First-principles data

Ti3AuAl2 [P4/mmm, #123], neutral aluminum antisite on the gold site, 24-atom simulation cell, with respect to the elemental phases by PBEsol -> E_form 0.01 eV
PbSnS2 [R-3m, #166], neutral lead antisite on the sulfur site (next to 6 Pb), 32-atom simulation cell, with respect to the elemental phases by PBEsol -> E_form 3.14 eV
Sn4Si4CGe7 [Pm, #6], neutral tin vacancy (site 2 of 4), 32-atom simulation cell, with respect to the elemental phases by PBEsol -> E_form 1.98 eV
FePd3 [P6_3/mmc, #194], neutral boron interstitial, supercell of 24 atoms, under iron-rich conditions by r2SCAN+rVV10 (remark: doubtful: it includes the strain energy of another functional's geometry) -> E_form 0.11 eV
FePt4Pd4 [I4/mmm, #139], neutral carbon interstitial, 27-atom simulation cell, with respect to the elemental phases by PET-OMat-S (machine-learned potential) -> E_form 1.24 eV
GeSi8C3 [Pmm2], neutral Si vacancy (site 2 of 5), 48-atom cell, from the pure elements by PBEsol -> E_form 0.68 eV
FeAg2CuO4 [P2/m, #10], neutral silver antisite on the copper site, 32-atom simulation cell, with respect to the elemental phases by r2SCAN (remark: doubtful) -> E_form 1.91 eV
Ca4GaSb [P4/mmm, #123], neutral gallium antisite on the antimony site, 24-atom simulation cell, with respect to the elemental phases by LDA -> E_form 2.29 eV
Mn2Au3Al [P4mm, #99], neutral gold vacancy (next to 5 Au and 5 Mn), 24-atom simulation cell, with respect to the elemental phases by PBEsol -> E_form 1.35 eV
CuZn15 [P-6m2], neutral O interstitial, 48-atom cell, Zn-rich by SevenNet-l3i5 (machine-learned potential) -> E_form -0.99 eV
Ta2Mo3 [I4/mmm], neutral Mo vacancy (8-fold site), 25-atom cell, Mo-rich by HSE06 (remark: doubtful: it includes the strain energy of another functional's geometry) -> E_form 3.58 eV
NiPo [P63/mmc], neutral Po interstitial, 32-atom cell, Ni-rich by AM05 (remark: doubtful: it includes the strain energy of another functional's geometry) -> E_form 4.36 eV